First-principles data

HSE predicts that PbZn3TeSeS2 (space group Pm) has an average bond length from Se to its 3 closest atoms of 2.445 Å and an average bond length from S to its 3 closest atoms of 2.484 Å.
GGA-PBEsol predicts that MgZnGeSeS3 (space group P1, triclinic) has an average bond length from Se to its 3 closest atoms of 2.468 Å.
HSE predicts that Li2PbGeSeS3 (space group Cm) has an average bond length from Se to its 3 closest atoms of 2.502 Å and an average bond length from S to its 3 closest atoms of 2.378 Å.
r2SCAN+rVV10 gives WMo2SSe5 (space group Cm, monoclinic) an average bond length from Se to its 3 closest atoms of 2.527 Å.
HSE gives ZnIn3PTeSe3 (space group P1) an average bond length from Se to its 3 closest atoms of 2.597 Å.
HSE predicts that CsAuZnTeSe (space group C2/m, monoclinic) has an average bond length from Se to its 3 closest atoms of 2.482 Å and an average bond length from Te to its 3 closest atoms of 2.671 Å.
r2SCAN+D3(BJ) gives Sb4O2S2TeSe (space group Cm, monoclinic) an average bond length from Se to its 3 closest atoms of 2.771 Å and an average bond length from Te to its 3 closest atoms of 2.938 Å.
r2SCAN+D3(BJ) predicts that Sn4S6TeSe (space group Cm, monoclinic) has an average bond length from Se to its 3 closest atoms of 2.695 Å and an average bond length from Te to its 3 closest atoms of 2.867 Å.
r2SCAN+D3(BJ) predicts that In2TeSe (space group Cm) has an average bond length from Se to its 3 closest atoms of 2.659 Å and an average bond length from Te to its 3 closest atoms of 2.832 Å.
r2SCAN+D3(BJ) gives Ga2Al2Te5Se (space group Cm, monoclinic) an average bond length from Se to its 3 closest atoms of 2.524 Å and an average bond length from Te to its 3 closest atoms of 2.718 Å.
r2SCAN+rVV10 predicts that Sn2Ge2SeS2Te (space group Pm, monoclinic) has an average bond length from Se to its 3 closest atoms of 2.648 Å and an average bond length from S to its 3 closest atoms of 2.547 Å.
HSE06+D3 predicts that HgTeSeS (space group C2/m, monoclinic) has an average bond length from Se to its 3 closest atoms of 2.685 Å and an average bond length from S to its 3 closest atoms of 2.590 Å.